## antiferroelectric lead magnesium tungstate
r2SCAN results
electronic dielectric permittivity εel (r2SCAN meta-GGA): 5.42

## K2NiF4-type rubidium tetrachlorocadmate
r2SCAN results
electronic dielectric permittivity εel (r2SCAN meta-GGA): 2.67

## KYTiO4 (#62)
r2SCAN results
electronic dielectric permittivity εel (r2SCAN meta-GGA): 3.37

## MgMoO4·H2O (#15)
r2SCAN results
electronic dielectric permittivity εel (r2SCAN meta-GGA): 2.81